Simulation summary

We ran r2SCAN+rVV10 on an N atom (in a molecule with no bond to the surface; bonded to 3 C; one of 2 alike) of intact adsorbed 1,3-dimethylimidazol-2-ylidene on α-cristobalite SiO2(101) with 2.4 OSiMe3 and 2.4 OH per nm² (coverage 0.61 per nm²) (remark: one of several forms of this termination) and found that its shortest bond length N-C is 1.35 Å, its longest bond length N-C is 1.45 Å and its height above the adsorbate-free surface's top heavy atom is -0.5 Å.
When an N atom (in C9H24N3Zr; bonded to 2 C and Zr; accepting an H bond from O; one of 3 alike) of the adsorbed product of the step O-H* + Zr(NEtMe)4 → O-Zr(NEtMe)3* + HNEtMe on hydroxylated h-La$_{2}$O$_{3}$(0001) with 10.0 OH nm⁻² (surface coverage 0.83 nm⁻²) is calculated with r2SCAN+rVV10 (remark: one of several forms of this termination; the surface is metastable, as it has a lower form; the product may have lower forms), the shortest bond length N-C is 1.45 Å, the longest bond length N-C is 1.46 Å, the bond length N-Zr is 2.13 Å, the hydrogen-bond length from H to its acceptor (accepted from O) is 2.04 Å and the height above the adsorbate-free surface's top heavy atom is 2.4 Å.
We ran r2SCAN+rVV10 on an N atom (in C6H14N; bonded to 2 C, and to 2 W of the surface) of the adsorbed product of the step SiH3(NiPr2) → SiH3* + NiPr2* on 0.5 ML O(3-fold hollow)/W(110)-(2×1) (surface coverage 0.88 nm⁻²) (remark: the product may have lower forms) and found that its shortest bond length N-C is 1.50 Å, its longest bond length N-C is 1.51 Å, its shortest bond length N-W (to the surface) is 2.22 Å, its longest bond length N-W (to the surface) is 2.30 Å and its height above the adsorbate-free surface's top heavy atom is 0.8 Å.
We ran r2SCAN+rVV10 on an N atom (in C6H18N3Ti; bonded to 2 C and Ti) of the adsorbed product of the step O-H* + Ti(NMe2)4 → O-Ti(NMe2)3* + HNMe2 on Y$_{2}$O$_{3}$(111) (bixbyite, hydroxylated, bridging OH: 3.1 nm⁻²) (surface coverage 0.52 nm⁻²) (remark: the product may have lower forms) and found that its shortest bond length N-C is 1.44 Å, its longest bond length N-C is 1.45 Å, its bond length N-Ti is 1.90 Å and its height above the adsorbate-free surface's top heavy atom is 3.4 Å.
We ran r2SCAN+rVV10 on an N atom (bonded to 2 C and Hf; accepting an H bond from N; one of 3 alike) of intact adsorbed Hf(NMe2)4 on AlN(10-10), with one NH2 on each top Al and one H on each top N (coverage 1.08 per nm²) and found that its shortest bond length N-C is 1.44 Å, its longest bond length N-C is 1.45 Å, its bond length N-Hf is 2.06 Å, its hydrogen-bond length from H to its acceptor (accepted from N) is 2.21 Å and its height above the adsorbate-free surface's top heavy atom is 2.6 Å.
When an N atom (in C2H8NSi; bonded to 2 C and Si, and to Si of the surface) of reacted SiH3(NMe2) (split into C2H8NSi (on N and Si) and H (on Si)) on bare (0001) β-Si$_{3}$N$_{4}$ (surface coverage 0.67 nm⁻²) is calculated with r2SCAN+rVV10 (remark: the surface is metastable, as it has a lower form; other products may be lower), the shortest bond length N-C is 1.50 Å, the longest bond length N-C is 1.51 Å, the bond length N-Si is 1.84 Å, the bond length N-Si (to the surface) is 1.93 Å and the height above the adsorbate-free surface's top heavy atom is 1.4 Å.
We ran r2SCAN+rVV10 on an N atom (in C6H18N3Ti; bonded to 2 C and Ti, and to Ta of the surface; one of 2 alike) of the adsorbed product of the step Ti(NMe2)4 → Ti(NMe2)3* + NMe2* on bare Ta(110) (coverage 0.81 per nm²) (remark: the product may have lower forms) and found that its shortest bond length N-C is 1.47 Å, its longest bond length N-C is 1.48 Å, its bond length N-Ti is 2.07 Å, its bond length N-Ta (to the surface) is 2.24 Å and its height above the adsorbate-free surface's top heavy atom is 2.5 Å.
When an N atom (in C8H25HfN4; bonded to 2 C and Hf; one of 3 alike) of reacted Hf(NMe2)4 (turned into C8H25HfN4 (with H from the slab, on O)) on wurtzite ZnO(10$\bar{1}$0) hydroxylated to 3.0 terminal and 3.0 bridging OH plus 3.0 adsorbed H$_{2}$O per nm² (surface coverage 0.75 nm⁻²) is calculated with r2SCAN+rVV10 (remark: other products may be lower), the shortest bond length N-C is 1.44 Å, the longest bond length N-C is 1.45 Å, the bond length N-Hf is 2.04 Å and the height above the adsorbate-free surface's top heavy atom is 2.9 Å.
When an N atom (in C6H18N3Zr; bonded to 2 C and Zr; accepting an H bond from O; one of 3 alike) of the adsorbed product of the step O-H* + Zr(NMe2)4 → O-Zr(NMe2)3* + HNMe2 on amorphous Ta$_{2}$O$_{5}$ surface with OH at an areal density of 4.7 nm⁻² (surface coverage 0.79 nm⁻²) is calculated with r2SCAN+rVV10 (remark: one small patch, and a learned potential made the glass; the surface is metastable, as it has a lower form; the product may have lower forms), the shortest bond length N-C is 1.44 Å, the longest bond length N-C is 1.45 Å, the bond length N-Zr is 2.05 Å, the hydrogen-bond length from H to its acceptor (accepted from O) is 2.39 Å and the height above the adsorbate-free surface's top heavy atom is 0.6 Å.
When an N atom (bonded to 2 C and Mo, and to Mo of the surface; one of 3 alike) of intact adsorbed Mo(NMe2)4 on adsorbate-free Mo(110) (surface coverage 0.89 nm⁻²) is calculated with r2SCAN+rVV10 (remark: partly dissociated, with a bond stretched by over 18%), the shortest bond length N-C is 1.47 Å, the longest bond length N-C is 1.48 Å, the bond length N-Mo is 2.35 Å, the bond length N-Mo (to the surface) is 2.17 Å and the height above the adsorbate-free surface's top heavy atom is 2.3 Å.